Computed values

O6SnSrTi2 (P4mm, no. 99)
functional: SevenNet-l3i5 (machine-learned potential)
remark: doubtful: it relaxed to a cell whose proportions differ from the given one's by over 8%
lowest optical phonon at the zone centre (negative if imaginary): -77.46 cm⁻¹

B2NP (P-6m2)
functional: rev-vdW-DF2
lowest optical phonon at the zone centre (negative if imaginary): -222.4 cm⁻¹